Computed values

- hexagonal CdKCO$_3$F (P$\bar{6}$m2), P = 6 GPa: GLLB-SC (remark: doubtful) reciprocal of the direction-averaged inverse hole effective mass 1.986 m_e
- GaIn3AlN5 (R3m): r2SCAN+D3(BJ)-ATM reciprocal of the direction-averaged inverse hole effective mass 0.235 m_e
- triclinic C$_6$H$_4$S$_4$ (P$\bar{1}$), P = 0.5 GPa: r2SCAN+rVV10 reciprocal of the direction-averaged inverse hole effective mass 2.172 m_e
- monoclinic C$_7$H$_5$IO$_2$ (P2$_1$), P = 3 GPa: vdW-DF (remark: doubtful) reciprocal of the direction-averaged inverse hole effective mass 1.308 m_e